DFT results

Cd$_{4}$Te$_{3}$S in P$\bar{4}$m2, No. 115 | r²SCAN+rVV10 | density: 5.62 g/cm³ | energy above competing phases: 24 meV/atom | cohesive energy: 2.55 eV/atom
magnesium tetraboride (MgB$_{4}$) in Pnma, No. 62 | HSE06+D3 | formation energy: -0.18 eV per atom; vs lab value: formation enthalpy -105.02 kJ/mol (powder, 298.15 K, equilibrium pressure)
La2InTe in R-3m | DFT-r2SCAN | bulk modulus: 49 GPa
Ga$_{2}$Ca$_{2}$GeO$_{7}$ in P2$_{1}$, No. 4 | DD-r²SCANH with spin-orbit coupling | excess of the least direct gap over the band gap by DD-r2SCANH: 0.10 eV
SnBe$_{2}$GeP$_{4}$ in I$\bar{4}$, No. 82 | DFT-r2SCAN | bulk modulus: 84 GPa
GaCo$_{2}$Fe$_{8}$ in C2/m, No. 12, gap: HSE06 | r²SCAN, with independent particles | thickness for an optical density of 3 at 193 nm: 76 nm | film's refractive index n at 193 nm: 1.29 | film's extinction coefficient k at 193 nm: 1.46
CdMgTeSe in R3m, No. 160 | r²SCAN+rVV10 | bulk modulus: 45 GPa
Cu$_{5}$Ni$_{5}$Y$_{2}$ in Pmmm, No. 47 | DFT-r2SCAN | formation energy: -0.25 eV per atom
PdSr$_{4}$O$_{6}$ in R$\bar{3}$c, No. 167 | DFT-r2SCAN | shear modulus: 56 GPa | Young's modulus: 142 GPa
Zn$_{3}$CaO$_{4}$ in Cm, No. 8 | DFT-r2SCAN | shear modulus: 26 GPa | Young's modulus: 74 GPa
HfGeO4 in I41/amd | DFT-r2SCAN | bulk modulus: 222 GPa; vs lab value: HfGeO4 (I41/a): bulk modulus 242 GPa
SrPtSi in P213, (100) surface | r²SCAN+rVV10 | surface energy: 1.44 J/m²
Mg$_{2}$BaLi$_{10}$ in Fmmm, No. 69 | DFT-r2SCAN | shear modulus: 7 GPa | Young's modulus: 17 GPa
TlSr2BiO6 in C2/m | DFT-r2SCAN | density: 7.61 g/cm³ | energy above competing phases: 21 meV/atom | cohesive energy: 4.33 eV/atom
GaInPd$_{2}$ in P6$_{3}$/mmc, No. 194 | r²SCAN, from the Fermi surface | mean plasma frequency: 6.02 eV
SnZrO$_{4}$ in Cmmm, No. 65 | strained cells' levels (r²SCAN, without spin-orbit coupling) | electrons' deformation potential: 4.9 eV
AlGaTe$_{2}$ in P$\bar{6}$m2, No. 187 | at 0 K, r²SCAN | largest clamped Pockels coefficient r: 2.23 pm/V | largest clamped n³r over the permittivity along the field: 5.03 pm/V | clamped n³r in the best direction: 52.1 pm/V
Mo$_{7}$Zr in P4/mmm, No. 123 | DFT-r2SCAN | bulk modulus: 241 GPa
Sr2InTaO6 in I4/m | DFT-r2SCAN | electronic permittivity by r2SCAN: 4.11
KSi$_{3}$As$_{3}$ in Pbam, No. 55 | r²SCAN with independent particles and G0W0's gap, at long wavelengths | long-wave birefringence by independent particles: 0.271 | long-wave refractive index by independent particles: 2.76
Bi$_{3}$Ga$_{4}$As in P$\bar{4}$3m, No. 215, (1 0 0) slab | r²SCAN+rVV10 | surface energy: 0.64 J/m²
GaCu$_{3}$S$_{4}$ in I$\bar{4}$2m, No. 121 | DFT-r2SCAN | magnetic moment: 0.00 μB per atom
Ta3B2 in P4/mbm, (211) surface | DFT-r2SCAN | surface energy: 3.44 J/m²
BaP$_{8}$ in P$\bar{1}$, No. 2 | phonons at Γ and the response to a field (r²SCAN) | static permittivity, as AMSET was given it: 12.4 | polar phonon's effective energy: 16 meV
W$_{2}$Ag$_{3}$Na$_{3}$O$_{6}$F$_{6}$ in R$\bar{3}$, No. 148 | r²SCAN with independent particles and HSE06's gap | Abbe number: 25.3 | spread of the onset of absorption between polarisations: 0.03 eV | electronic permittivity by independent particles: 3.43 | limiting solar efficiency of a film 500 nm thick: 0.0 % | absorption coefficient at 589 nm: 0.00 per μm
Ir$_{5}$Mn$_{3}$ in Cmmm, No. 65 | Meep, on r²SCAN | wire-grid extinction ratio at 248 nm: 24.8 dB | wire-grid transmittance at 248 nm: 54 %
TiRuSi in Ima2 | DFT-r2SCAN | magnetic moment: 0.00 μB per atom
Mn2GaGe in P21, (100) surface | DFT-r2SCAN | work function: 4.02 eV
Ti$_{2}$CaO$_{5}$ in Pmmn, No. 59, temperature: 300, mass of: Ca, mass: 87.6 | Boltzmann equation in r²SCAN, with Ca's mass set to 87.6 | share of the lattice thermal conductivity that is tunnelling between modes at 300 K by the Boltzmann equation in r2SCAN, with one element's mass changed: 7.81 % | share of the heat-carrying phonons' scattering that is by four-phonon collisions at 300 K by the Boltzmann equation in r2SCAN, with one element's mass changed: 6.5 % | free path beyond which half of the heat is carried at 300 K by the Boltzmann equation in r2SCAN, with one element's mass changed: 12.6 nm | lattice thermal conductivity along a at 300 K by the Boltzmann equation in r2SCAN, with one element's mass changed: 7.12 W/(m K) | lattice thermal conductivity along b at 300 K by the Boltzmann equation in r2SCAN, with one element's mass changed: 4.00 W/(m K) | lattice thermal conductivity along c at 300 K by the Boltzmann equation in r2SCAN, with one element's mass changed: 3.79 W/(m K)
K6ZnBi5 in Pmmn | r²SCAN+rVV10 | density: 4.67 g/cm³ | energy above competing phases: -7 meV/atom | cohesive energy: 2.13 eV/atom | states at Fermi level: 0.21 per eV per atom
ditantalum silicide (Ta$_{2}$Si) in I4/mcm, No. 140 | the Boltzmann equation for a metal (on r²SCAN's electron-phonon coupling, with PBEsol's spin-orbit correction) | mean free path of electrons at 300 K in r2SCAN, with any correction for spin-orbit coupling: 6.6 nm | phonon-limited resistivity at 300 K: 39.43 μΩ cm | resistivity at 300 K of a square wire 8 nm wide in r2SCAN, with any correction for spin-orbit coupling: 46.6 μΩ cm | Drude lifetime of the electrons at 300 K in r2SCAN, with any correction for spin-orbit coupling: 14.5 fs | ratio of the highest to the lowest resistivity by direction in r2SCAN, with any correction for spin-orbit coupling: 1.52 | phonon-limited resistivity at 300 K along the best direction in r2SCAN, with any correction for spin-orbit coupling: 30.48 μΩ cm; vs lab value: resistivity 124 μΩ cm (293 K)
sodium tetrahydroaluminate (NaAlH$_{4}$) in I4$_{1}$/a, No. 88, temperature: 300 | Boltzmann equation in PET-OMat, on a structure that the potential relaxed and DFT didn't | share of the lattice thermal conductivity that is tunnelling between modes at 300 K by the Boltzmann equation in a learned potential: 17.00 % | share of the heat-carrying phonons' scattering that is by four-phonon collisions at 300 K by the Boltzmann equation in a learned potential: 18.0 % | free path beyond which half of the heat is carried at 300 K by the Boltzmann equation in a learned potential: 4.4 nm | lattice thermal conductivity along a at 300 K by the Boltzmann equation in a learned potential: 2.30 W/(m K) | lattice thermal conductivity along b at 300 K by the Boltzmann equation in a learned potential: 2.30 W/(m K) | lattice thermal conductivity along c at 300 K by the Boltzmann equation in a learned potential: 1.77 W/(m K)